DFT results

TaNbPd (P4/mbm), 1 + 1 superlattice | PBEsol (remark: doubtful) | k (589 nm) 4.010
PdTa2 (I4/mcm, #140) | r2SCAN (remark: doubtful: two programs disagree under PBEsol) | k (589 nm) 3.877
Mg3Pt (Pm-3m, #221) | r2SCAN (remark: doubtful) | k (589 nm) 4.268
Cu2Co8WTa (P-4m2, #115), (1+1) SL | r2SCAN (remark: doubtful: two programs disagree under PBEsol) | k (589 nm) 3.870 | k (193 nm) 2.358
Pd2V5Nb5 (Pmma, #51), (2+2) SL | r2SCAN (remark: doubtful: two programs disagree under PBEsol) | k (589 nm) 4.118
CuAl2-type Ta2Ni (I4/mcm) | PBEsol (remark: doubtful: two programs disagree under PBEsol) | k (589 nm) 3.928 | k (193 nm) 2.470
SnAg5 (Cmmm, #65) | PBEsol (remark: doubtful: two programs disagree under PBEsol) | k (589 nm) 3.816 | real refractive index (193 nm) 1.105